Computed values

Al2CaO6Sr [No. 123], +1.5% [001] uniaxial strain / PBEsol / electronic DOS in a window of about ±0.2 eV centered on the Fermi energy 0.639 states/eV per atom
EuSeSrTe [No. 160], -3% [0001] uniaxial strain / PBE (remark: doubtful) / electronic DOS in a window of about ±0.2 eV centered on the Fermi energy 0.462 states/eV per atom / spin polarization ratio near the Fermi energy 84.85 %
AsAuClSc [No. 156], using the AuInAsCl cell parameters / rev-vdW-DF2 (remark: doubtful) / electronic DOS in a window of about ±0.2 eV centered on the Fermi energy 0.707 states/eV per atom / mean magnitude of the group velocity on the Fermi surface 1.382 10⁵ m/s
HfN2Zr [No. 164], +1.5% [11-20] uniaxial strain / r2SCAN / electronic DOS in a window of about ±0.2 eV centered on the Fermi energy 0.255 states/eV per atom / elastic strain energy 3.723 meV atom⁻¹ / stress along the uniaxial loading direction (positive for tension) 6.909 GPa
C4Mo3W [No. 25], ε_biax = +2.4% in the (001) plane, all other strains zero / rSCAN / electronic DOS in a window of about ±0.2 eV centered on the Fermi energy 0.193 states/eV per atom
Si4Ta3Zr [No. 25] / r2SCAN / electronic DOS in a window of about ±0.2 eV centered on the Fermi energy 0.389 states/eV per atom
CdS2Sn [No. 99] / LDA (remark: doubtful) / electronic DOS in a window of about ±0.2 eV centered on the Fermi energy 0.212 states/eV per atom
PbSi5 [No. 156] / LDA / electronic DOS in a window of about ±0.2 eV centered on the Fermi energy 0.177 states/eV per atom / G_VRH 45.73 GPa / isotropic Young's modulus in the Voigt–Reuss–Hill (VRH) scheme 115.0 GPa / single-crystal elastic constant C11 141.1 GPa / single-crystal elastic constant C12 52.97 GPa / single-crystal elastic constant C13 39.05 GPa